Simulation summary

According to LAK on r²SCAN geometries, an O atom (bonded to 1 Ga and 3 Zn; 3.18 Å from the defect) at interstitial H (charge +1; as a hydroxyl; nearest metals Ga at 2.3 Å, Zn at 2.6 Å, In at 2.8 Å, In at 2.9 Å and In at 3.0 Å) in glassy InGaZnO$_4$ (remark: such values missed their lab check; a learned potential made the glass; includes a lasting rearrangement of the glass) has a quadrupole coupling C_Q of ¹⁷O of -1.82 MHz.